r2SCAN gives CaLa$_2$Rh$_2$ [P4/mbm, No. 127] a quadrupole coupling size (La) of 19.6 MHz, a highest NQR line (La) of 3.88 MHz, a field gradient Vzz (Rh) of 2.44 ×10²¹ V/m² and a field gradient's asymmetry (Rh) of 0.06.